Computed values

| Formula | Space group | Functional | Volume per atom [Å3/atom] |
|---|---|---|---|
| rhombohedral CGaV2 | R3m | PBEsol | 11.7 |